Ag substituting for Cd in zinc-blende CdSe (F-43m) (1 in 16) was studied in DFT (r2SCAN) (remark: doubtful), where its net spin magnetic moment per cell equals 0.241 μB and its largest atomic spin magnetic moment equals 0.032 μB.
The neutral molybdenum vacancy in MoPO₅ (P4/n) (28 atoms/cell) was studied in DFT (r2SCAN), where its net spin magnetic moment per cell equals 2 μB and its largest atomic spin magnetic moment equals 1.460 μB.
Within AM05, a neutral H interstitial in CaI2 (Pnnm) (24-atom cell) is found to have a net spin magnetic moment per cell of 1 μB and a largest atomic spin magnetic moment of 0.476 μB.
Within r²SCAN+D3(BJ), Bi substituting for Se in WSSe (P-6m2) (1 in 8) (remark: doubtful: the moment doesn't fit the electron count, so bands are partly filled on this k-mesh) is found to have a net spin magnetic moment per cell of 0.769 μB and a largest atomic spin magnetic moment of 0.093 μB.
The neutral silicon vacancy (site 1 of 9) in GeSi₃ (Cm) (36 atoms/cell) was studied in AM05 (remark: doubtful), where its net spin magnetic moment per cell equals 0.446 μB and its largest atomic spin magnetic moment equals 0.214 μB.
A neutral selenium-on-tungsten antisite defect (next to 5 Se and 1 Te) in W₂Mo₂Se₇Te (Pm) (24 atoms/cell) was studied in DFT (LDA), where its net spin magnetic moment per cell equals 0.029 μB and its largest atomic spin magnetic moment equals 0.008 μB.
The neutral tin vacancy (site 2 of 2) in TiSn₃O₈ (Cmmm) (24 atoms/cell) was studied in DFT-PBE (remark: doubtful), where its net spin magnetic moment per cell equals 3.978 μB and its largest atomic spin magnetic moment equals 0.668 μB.
An antimony-for-selenium substitution in W₂S₃Se (P3̄m1) (1-in-6 replacement) was studied in optB86b-vdW (remark: doubtful: the moment doesn't fit the electron count, so bands are partly filled on this k-mesh), where its net spin magnetic moment per cell equals 0.766 μB and its largest atomic spin magnetic moment equals 0.115 μB.
Zn substituting for In in InGaO3 (R32) (1 in 8) was studied in DFT-PBEsol, where its net spin magnetic moment per cell equals 0.999 μB and its largest atomic spin magnetic moment equals 0.087 μB.
Within PBEsol+U, a neutral Mn vacancy in layered Li2MnO3 (C2/m) (36-atom cell) is found to have a net spin magnetic moment per cell of 0.992 μB and a largest atomic spin magnetic moment of 2.951 μB.
Within PBE+D3, a bromine-for-tellurium substitution in Li₂GaAlTe₄ (I4̄) (doped with 25% bromine) is found to have a net spin magnetic moment per cell of 0.989 μB and a largest atomic spin magnetic moment of 0.471 μB.
Within DFT-PBEsol, the neutral nitrogen vacancy (site 2 of 2) in beta-Ge₃N₄ (P6₃/m) (28 atoms/cell) (remark: doubtful) is found to have a net spin magnetic moment per cell of 0.397 μB and a largest atomic spin magnetic moment of 0.046 μB.